Calculated properties

crystal & case & functional & remark & W 4f7/2 XPS peak position on a Fermi-referenced binding-energy scale calibrated with one measured line [eV] & W 4f7/2 BE shift from the substrate signal [eV] & initial-state component of the W 4f7/2 binding energy shift with respect to the substrate line [eV] & relaxation contribution to the W 4f7/2 chemical shift with respect to the substrate peak [eV] \\
\hline
bare W(110) & surface W atom (bonded to 10 W, and to N of the adsorbate; 0.1 Å above the adsorbate-free surface's top heavy atom; one of 2 alike) beside reacted Sn(NMe2)4 (split into C4H12N2Sn (on W) and 2 × C2H6N (on W)), coverage 0.88 per nm² & r²SCAN ΔSCF on r²SCAN+rVV10 geometries & its lab check passed, but had no case like this; other products may be lower & 31.20 & -0.19 & -0.07 & -0.12 \\